Calculated properties

Q: What does PBEsol+D3(BJ) give for In₂SiGeO₇ (Cm, No. 8)?
A: The mixing energy relative to In₂Si₂O₇ and In₂Ge₂O₇ in the C2/m structure is -0.829 meV per atom.